{"formula": "cubic barium chloride", "xc": "HSE06+BSE", "n(589 nm) with excitonic effects": 1.864, "observed": "BaCl2 (α, Pnma): refractive index 1.73 (at 589 nm)"}